Compound, Space group, System, Method, Remark, Isotropic HFCC of titanium-47 [MHz], ⁴⁷Ti anisotropic hyperfine coupling b (A∥ = a + 2b) [MHz]
rutile (titania), -, "Tc_Ti, charge +1, spin 1, about C2 symmetry, nucleus: Ti with 6 O at 1.91 to 2.07 Å, 3.63 Å from the atom with the most spin, mean of 2 alike", r2SCAN on HSE06 geometries, hardly checked against measurements for such a metal; in a test radical the isotropic part was over 25% off the all-electron value, -2.11, -0.30
monoclinic zirconium oxide, P21/c, "La_Zr–Ti_Zr, charge 0, spin 1/2, about C1 symmetry, nucleus: Ti with 6 O at 1.85 to 2.14 Å, part of the defect, 2.89 Å from the atom with the most spin", DD-PBE0 on HSE06 geometries, "transition-metal guests' couplings missed their lab check; a lower, rearranged state exists", 1.61, -0.15